Computed values

diamond(100)-(2×1), with one H on each dimer atom, after replacing 7.9 H per nm² by F, removal of one surface atom as CF4(g), 1.01 nm² slab cell | HSE06//r²SCAN+rVV10 (remark: not checked against measurements; an upper bound) | minimum removal energy over the sites sampled, any ligands coming from the surface: 8.26 eV
surface-hydroxylated α-Al<sub>2</sub>O<sub>3</sub>(0001) with bridge-bonded OH at an areal density of 15.3 nm⁻², band of the C-H stretch of CH bonded to two C (5 modes per cell) at the reacting site after the step O-H* + SiPh(OMe)3 → O-SiPh(OMe)2* + MeOH, 1.4 nm² per periodic cell | r²SCAN+rVV10 (remark: such values missed their lab check in r2SCAN+rVV10; the product may have lower forms) | intensity-weighted band center in the harmonic approximation: 3162 1/cm | ν<sub>anh</sub> (Morse estimate): 3035 1/cm | harmonic freq. (deuterated, H → D): 2340 1/cm
Ni-doped (21-31) twin boundary in hcp Ru, sitting substitutionally on Ru positions, solute excess counted as 1.07 solute atoms per nm² | r²SCAN + Landauer transport (remark: this method missed its lab check on pure metals' clean boundaries; may not be converged) | increase in resistance-area product over the clean boundary: 0.021 fΩ m² | area-normalized resistance: 0.789 fΩ m² | mean electron reflectance: 54.5 % | Landauer conductance per unit area: 0.6908 ×10¹⁵ S/m²
nitrogen on the oxygen site near the interface of a-HfO<sub>2</sub> on a-In<sub>3</sub>GaZn<sub>2</sub>O<sub>8</sub>, 6.4 Å from interface 1 in a-In<sub>3</sub>GaZn<sub>2</sub>O<sub>8</sub>, coordinated by 1 Ga, 2 In and 1 Zn | hybrid DFT (HSE06) (remark: one site in one model; includes a wider rearrangement of the stack; not converged with the cell's size; its depth differs with its charge; this method missed its lab check) | (+5/+4) charge transition level above the a-In<sub>3</sub>GaZn<sub>2</sub>O<sub>8</sub> VBM: 1.07 eV | E<sub>C</sub> − E<sub>t</sub> (+5/+4, a-In<sub>3</sub>GaZn<sub>2</sub>O<sub>8</sub>): 1.19 eV | (+5/+4) charge transition level above the a-HfO<sub>2</sub> VBM: 1.23 eV | E<sub>C</sub> − E<sub>t</sub> (+5/+4, a-HfO<sub>2</sub>): 4.32 eV
amorphous indium gallium zinc oxide with an atomic ratio of In:Ga:Zn = 1:4:1, O atom (bonded to 1 In, 1 Ga and 1 Zn; 2.66 Å from the defect) at interstitial H (charge +1; as a hydroxyl; nearest metals Ga at 2.4 Å, In at 2.8 Å, Ga at 2.8 Å, Ga at 3.0 Å and In at 3.1 Å) | DFT (r2SCAN) (remark: such values missed their lab check; a learned potential made the glass) | NQCC C_Q for ¹⁷O: -3.98 MHz | quadrupole asymmetry parameter η: 0.73
[Sn(C<sub>3</sub>H<sub>4</sub>N<sub>2</sub>)<sub>2</sub>(H<sub>2</sub>O)<sub>2</sub>]²⁺ complex in water, seesaw, singlet, ligand bound by 2 ring N, protonated at ring N ×2; ligand, in any protonation state: imidazole | ωB97M-V/SMD//B3LYP-D4 with 12 explicit outer waters | summed IAO partial charge of the outer waters: 0.38 e
amorphous oxide of Ga and Zn in the atomic ratio 2:1, Ga atom (bonded to 4 O at 1.84 to 1.92 Å), defect-free quenched configuration #5 | HSE06 on r²SCAN geometries (remark: such values missed their lab check; a learned potential made the glass) | ⁷¹Ga QCC (C_Q): -13.4 MHz
gaseous NiCp(allyl), name: (allyl)(cyclopentadienyl)nickel | binary-encounter-Bethe (BEB) theory on G0W0 levels//ωB97X-D3(BJ) (remark: not checked against measurements) | 8 eV total electron ionisation (EI) cross-section: 0.122 Å² | 10 eV total electron ionisation (EI) cross-section: 0.920 Å² | 12 eV total electron ionisation (EI) cross-section: 2.07 Å² | 15 eV total electron ionisation (EI) cross-section: 4.49 Å² | 20 eV total electron ionisation (EI) cross-section: 9.29 Å² | 30 eV total electron ionisation (EI) cross-section: 16.5 Å²